Computed values

r2SCAN+U gives the (101) surface of Cr1 Mn2 O6 Sb1 (No. 14) (outermost layer O, subsurface O, O and Mn2CrSb) a vertical relaxation of surface oxygen (negative towards the centre of the slab) of -0.23 angstrom.